Computed values

InP in F-43m, O_P substitutional defect in the P core of a 60° full dislocation, Burgers vector 1/2⟨110⟩, line along ⟨110⟩, glide plane (111), core structure: glide set, with a 5/7 ring and a single period, one defect per 16.7 Å of line / r²SCAN / nearest-neighbour distance of O in the bulk, charge state +1: 2.35 angstrom / Löwdin charge of O in the bulk, charge state +1: -0.72 e